Calculated properties

PET-OMat-S (machine-learned potential) gives TiCoAl4 (No. 166) a frequency of the lowest Γ-point optical mode (negative values denote imaginary frequencies) of 163.5 1/cm.
DFT-PBEsol gives LuTaO4 (No. 31) a frequency of the lowest Γ-point optical mode (negative values denote imaginary frequencies) of 17.85 1/cm.
DFT-PBE predicts that MgHfSi (No. 194) has a frequency of the lowest Γ-point optical mode (negative values denote imaginary frequencies) of 64.42 1/cm.
MACE-MPA-0 (machine-learned potential) gives LaTi2TaO8 (No. 119) a frequency of the lowest Γ-point optical mode (negative values denote imaginary frequencies) of 92.37 1/cm.
MACE-MPA-0 (machine-learned potential) predicts that BiTiO3 (No. 221) has a frequency of the lowest Γ-point optical mode (negative values denote imaginary frequencies) of -188.7 1/cm.
PET-OMAD-S (machine-learned potential) predicts that Mg3Ir (No. 194) has a frequency of the lowest Γ-point optical mode (negative values denote imaginary frequencies) of -34.60 1/cm.
DFT (LDA) predicts that GeSi7 (Pmm2) has a frequency of the lowest Γ-point optical mode (negative values denote imaginary frequencies) of 108.8 1/cm.
DFT-PBEsol gives AuGaSeTe (No. 99) a frequency of the lowest Γ-point optical mode (negative values denote imaginary frequencies) of 16.16 1/cm.
PET-OMAD-S (machine-learned potential) gives Pt3PdGe4 (Pm) a frequency of the lowest Γ-point optical mode (negative values denote imaginary frequencies) of 55.15 1/cm.
PET-OMat-S+D3(BJ) (machine-learned potential) predicts that Li2GeO3 (Cmc21) has a frequency of the lowest Γ-point optical mode (negative values denote imaginary frequencies) of 147.6 1/cm.
DFT (LDA) predicts that SnMoS2Se2 (P-6m2) has a frequency of the lowest Γ-point optical mode (negative values denote imaginary frequencies) of 35.12 1/cm.
DFT-PBE predicts that Cu2InGaO4 (No. 164) (biaxial ε_∥ = +2.4%, (0001) plane) has a frequency of the lowest Γ-point optical mode (negative values denote imaginary frequencies) of 42.67 1/cm.
GFN1-xTB (tight binding) gives BiGa3N4 (No. 6) a frequency of the lowest Γ-point optical mode (negative values denote imaginary frequencies) of 62.57 1/cm.
DFT-PBEsol predicts that quartz (SiO2) (No. 152) (biaxial ε_∥ = -2%, (0001) plane) has a frequency of the lowest Γ-point optical mode (negative values denote imaginary frequencies) of 130.9 1/cm, a ⟨ε_∞⟩ of 2.534, a direction-averaged n(0) of 1.592 and an optical anisotropy Δn (n_e − n_o) of 0.016. Experiment gives unstrained SiO2 (quartz (amethyst), P3121) a size of the birefringence of 0.009 (single crystal). Experiment gives unstrained SiO2 (quartz, P3121) a refractive index of 1.544 (at 589 nm, birefringent). Experiment gives unstrained SiO2 (α-quartz, P3121) an electronic permittivity of 2.4.
SevenNet-l3i5 (machine-learned potential) predicts that TiCoAl2 (P3m1) (remark: doubtful: it relaxed to a cell whose proportions differ from the given one's by over 8%) has a frequency of the lowest Γ-point optical mode (negative values denote imaginary frequencies) of 137.0 1/cm.
DFT-PBE predicts that AgCuNiSn (No. 216) has a frequency of the lowest Γ-point optical mode (negative values denote imaginary frequencies) of 109.2 1/cm.